Computed values

Q: What does LDA give for InAl3N2Sb2 (Cmm2) (remark: doubtful: it includes the strain energy of another functional's geometry)?
A: The ΔEf is -0.41 eV/atom.

Task: estimate the PBEsol result for GaAlCuCo2Ti (Pmm2) (Pmm2 order with 0% unlike pairs).
Answer: ΔEf -0.39 eV/atom

Task: estimate the PBEsol result for LuSc3O6 (R-3).
Answer: ΔEf -3.55 eV/atom

Q: What does HSE06 give for Zn3Mn2Hf (P4/mmm)?
A: The ΔEf is -0.11 eV/atom.

Q: What does r2SCAN give for SnCo7 (Fm-3m)?
A: The ΔEf is 0.12 eV/atom.

Q: What does SevenNet-0 (machine-learned potential) give for ZrTi3O8 (P-42m)?
A: The ΔEf is -3.06 eV/atom.

Task: estimate the r2SCAN+rVV10 result for TaHf3S5Te3 (P3m1).
Answer: ΔEf -1.35 eV/atom

Task: estimate the MS-B86bl result for Ir2ScHf (P4_2/mmc) (remark: doubtful: it includes the strain energy of another functional's geometry).
Answer: ΔEf -0.95 eV/atom

Q: What does HSE06 give for Ga3OsMg2 (R-3m) (remark: doubtful: it includes the strain energy of another functional's geometry)?
A: The ΔEf is -0.23 eV/atom.

Task: estimate the PET-OMat-S (machine-learned potential) result for AlCo3WHf2Ge2 (Pm).
Answer: ΔEf -0.35 eV/atom

Task: estimate the LDA result for In4B2N5As (P3m1) (remark: doubtful: it includes the strain energy of another functional's geometry).
Answer: ΔEf -0.12 eV/atom

Q: What does AM05 give for Co3CuInSn (P3m1)?
A: The ΔEf is 0.07 eV/atom.